Calculated properties

[DFT-r2SCAN] La3Ga2Sn3 [Cmcm], (110) surface, ending in Sn over Sn and 2 La: azimuthally averaged tensile surface stress = 0.2 N/m
[DFT-r2SCAN] ordered In0.5Ga1.5O3 [No. 2], (010) surface, top layer O, then InGaO3: azimuthally averaged tensile surface stress = 2.1 N/m